Calculated properties

B20 RuGe (P213) | r2SCAN | lattice parameter a: 4.854 Å | mass per unit volume: 10.09 g/cm^3 | average nearest-neighbour interatomic distance: 2.448 Å | distance from ruthenium to the closest atom in its first coordination shell: 2.448 Å | maximum first-shell Ru–neighbour separation r_max: 2.973 Å; vs measured: a = 4.85 Å (cubic)
Cd5S2Se3 (R-3m) | PBEsol | calculated electronic band gap: 0.0 eV
BeCaGe (F-43m) | AM05 | calculated min. direct gap: 1.413 eV
Cs2TeO4 (I4/mmm) | LDA | electron effective mass m*: 0.71 m_0
V2ZnN4 (Fd-3m), on the lattice of ZnTa2N4 | r2SCAN | average nearest-neighbour interatomic distance: 2.066 Å | average V-site bond length (6 nearest neighbors): 2.057 Å
IrLiRb2Cl6 (I4/m) | HSE06 (remark: doubtful) | average volume per atom: 25 Å^3/atom
ZnS (P63mc), +1% uniaxial strain along [1-100], other dimensions held | CAM-B3LYP | calculated min. direct gap: 5.926 eV; vs measured: unstrained ZnS (β, F-43m): band gap 3.6 eV (0 K)
InCd2N (P6_3/mmc) | r2SCAN+D3(BJ) | average volume per atom: 19 Å^3/atom